Compound & Theory & Remark & Relative enthalpy ΔH of the singlet TS in step 2 of 2 at 298 K (separated reactants as zero) [kJ mol⁻¹] \\
\hline
the gas-phase ligand exchange TiBr4 + Ga(CH3)3 → Ti(CH3)Br3 + Ga(CH3)2Br & ωB97M-V//ωB97X-D3(BJ) & not checked against measurements & 3.3 \\